Formula & Symmetry & System & observed & Method & Remark & Result \\
\hline
BaHCl & - & (100) film, about 9 Å thick, with Pb for the outermost Ba & - & GGA-PBE & - & VBM depth below vacuum 4.95 eV \\
rhombohedral Ta$_2$NbTi$_2$C$_5$ & R3m, no. 160 & B replacing C (next to 3 Nb and 3 Ta), x_B = 20% & - & GGA-PBEsol & - & lattice parameter along the a axis 3.124 Å; lattice constant c 38.21 Å; average bond length at the dopant site (6 nearest neighbors) 2.255 Å; change in cell volume per atom 1.732 % \\
zinc-blende SiGe & F-43m & (110) surface, 6.0 Å film, hydrogen-capped & - & GGA-PBE & - & film thickness t between the outermost non-hydrogen atom centers 3.902 Å; minimum interatomic distance excluding H atoms 2.410 Å \\
jacutingaite (HgPt$_2$Se$_3$) & - & Li replacing Pt (4-fold site), 1/12 substitution & - & r²SCAN & - & density of states N(E) averaged over approximately E$_F$ ± 0.4 eV 0.241 states/eV per atom \\
Ruddlesden–Popper TiLaKO$_4$ (100) & - & 9.5 Å thick film & - & r²SCAN & - & electron affinity (EA) 1.68 eV \\
rhombohedral TaZrC$_2$ & R-3m, no. 166 & - & - & GGA-PBEsol & - & density of states N(E) averaged over approximately E$_F$ ± 0.2 eV 0.283 states/eV per atom; average electron speed at the Fermi level 7.249 10⁵ m/s \\
rhombohedral GaTlGe$_2$Te$_2$ & R3m, no. 160 & 2D slab, 1-layer & - & HSE & doubtful & VBM depth below vacuum 4.79 eV \\
monoclinic Ga$_3$AlAs$_2$Bi$_2$ & Pm, no. 6 & Si replacing Ga (site 3 of 3), x_Si = 16.7% & - & r²SCAN & - & density of states N(E) averaged over approximately E$_F$ ± 0.4 eV 0.155 states/eV per atom \\
tetragonal ZrFe$_2$Si$_2$ & I4/mmm, no. 139 & - & - & GGA-PBEsol & - & density of states N(E) averaged over approximately E$_F$ ± 0.2 eV 0.811 states/eV per atom \\
monoclinic WTiZrHfSi$_8$ & P2, no. 3 & - & - & DFT-LDA & - & density of states N(E) averaged over approximately E$_F$ ± 0.4 eV 0.309 states/eV per atom \\
tetragonal VTiO$_4$ (100) & P-42$_1$m, no. 113 & 9.1 Å thick film & - & r2SCAN+rVV10 & - & largest atomic spin magnetic moment 1.165 μB \\
tetragonal NbTaK$_2$O$_6$ & P4/mmm, no. 123 & neutral K vacancy, supercell of 40 atoms & undoped KTa0.5Nb0.5O3 (alloy): band gap = 3.6 eV & GGA-PBEsol & doubtful: the moment doesn't fit the electron count, so bands are partly filled on this k-mesh & calculated maximum gap around the Fermi energy 1.924 eV; calculated gap between the highest occupied and lowest unoccupied levels 0.000 eV \\
monoclinic NiRuMo (001) & C2/m, no. 12 & 6.0 Å thick film & - & r²SCAN & - & average distance from each atom to its closest neighbor 2.396 Å; distance between the top and bottom atomic planes of the slab 4.158 Å; shortest interatomic distance 2.344 Å \\
fluorite-type cobalt disilicide & - & Ge replacing Si, 1/16 substitution & - & r2SCAN+SOC & - & density of states N(E) averaged over approximately E$_F$ ± 0.4 eV 0.331 states/eV per atom \\
rhombohedral W$_2$NbHfC$_3$ & R3m, no. 160 & Mo replacing Nb, 1/4 substitution & - & GGA-PBE & - & lattice parameter along the a axis 3.135 Å; lattice constant c 30.19 Å; average bond length at the dopant site (3 nearest neighbors) 2.163 Å; change in cell volume per atom -0.869 % \\
monoclinic TaAlN$_2$O & Cc, no. 9 & neutral N vacancy (next to 1 Al and 2 Ta), supercell size: 40 atoms, reference: pure elements & - & SevenNet-0 (machine-learned potential) & - & defect formation energy 4.85 eV \\
ThSi2 & I41/amd & - & - & GGA-PBEsol & - & density of states N(E) averaged over approximately E$_F$ ± 0.4 eV 0.681 states/eV per atom \\
trigonal ordered In$_{0.5}$Ga$_{0.25}$Al$_{0.25}$N & P3m1 & - & - & GGA-PBEsol & - & calculated gap between the highest occupied and lowest unoccupied levels 0.186 eV; calculated maximum gap around the Fermi energy 0.228 eV \\
RhCo & P-6m2 & (11-20) surface, 7.9 Å film & - & r²SCAN & - & E$_{vac}$ − E$_F$ 4.42 eV \\
beta-brass (CuZn) & Pm-3m & - & formation enthalpy = -24.1 kJ/mol (ordered) & GGA-PBEsol & - & E$_f$ -0.10 eV atom⁻¹ \\
cubic VGe$_3$ & Pm-3n, no. 223 & neutral H interstitial, 32-site supercell, μ_Ge at the Ge-rich limit & - & GGA-PBE & doubtful: it includes the strain energy of another functional's geometry & defect formation energy 0.90 eV \\
rhombohedral MoZr$_3$C$_4$ & R-3m, no. 166 & neutral O interstitial, supercell size: 32 atoms, reference: pure elements & - & DFT-LDA & doubtful: it includes the strain energy of another functional's geometry & defect formation energy -0.45 eV \\
tetragonal AlIn$_6$P$_7$ & I-4m2, no. 119 & neutral P vacancy (site 3 of 4), supercell size: 28 atoms, reference: pure elements & - & PBE+D3 & doubtful: it includes the strain energy of another functional's geometry & defect formation energy 2.70 eV \\
B2 cesium chloride (110) & - & 11.5 Å thick film & CsCl (Pm-3m): ionisation energy = 7.71 eV (photoelectric threshold) & revPBE & - & VBM depth below vacuum 5.31 eV \\
Sc2In3Al2N7 & R3m & - & - & r²SCAN & - & lattice parameter along the a axis 3.155 Å; lattice constant c 53.98 Å \\
zinc-blende mercury telluride (110) & - & 6.9 Å thick film & HgTe (F-43m): electron affinity = 5.5 eV & MS2 & - & electron affinity (EA) 4.16 eV \\
trigonal Al$_2$W$_3$TiC$_2$ & P3m1, no. 156 & - & - & GGA-PBEsol & - & cell volume per atom 13.1 Å³ per atom \\
D019 SnMg$_3$ & - & - & - & PET-OMat-S (machine-learned potential) & without LO-TO splitting & highest optical phonon frequency at Γ 240 cm⁻¹ \\
GeSb2SeTe3 & Cm & - & - & rev-vdW-DF2 & doubtful: the gap is so narrow that the bands may be inverted & electron band mass 0.13 m_e \\
monoclinic Hf$_3$GeO$_8$ & C2/m, no. 12 & - & - & GGA-PBEsol & - & average distance d$_{avg}$ from Hf to the 6 nearest atoms 2.070 Å \\
hcp nickel (0001) & - & 22.1 Å thick film & Ni (Fm-3m): work function = 4.9 eV (photoelectric) & DFT-LDA & - & E$_{vac}$ − E$_F$ 5.49 eV \\
cubic Al$_3$Cu (111) & Pm-3m, no. 221 & 4.5 Å thick film & - & PET-OMat-S (machine-learned potential) & - & γ$_{surf}$ 0.74 J/m^2 \\